Task: estimate the r2SCAN+SOC result for Sn on the Al site in AlPtNb6 [Pm-3] (1 in 4).
Answer: average DOS within approximately ±0.4 eV of the Fermi level 1.094 states/eV per atom

Task: estimate the SOGGA result for VMoS2Se2 [P-6m2].
Answer: average DOS within approximately ±0.4 eV of the Fermi level 0.409 states/eV per atom, spin polarization near the Fermi level -23.25 % and largest single-site spin moment (m_max) 0.757 μ_B

Task: estimate the PBEsol result for P substituting for C in Hf4TiC2N3 [Immm] (1 in 6).
Answer: average DOS within approximately ±0.4 eV of the Fermi level 0.324 states/eV per atom

Task: estimate the PBEsol result for Nb on the Ti site (site 1 of 3) in Sn2Ti5 [C2/m] (1 in 20).
Answer: average DOS within approximately ±0.4 eV of the Fermi level 1.165 states/eV per atom